Simulation summary

DFT-PBEsol gives NiB [I41/amd] a bulk modulus of 281 GPa.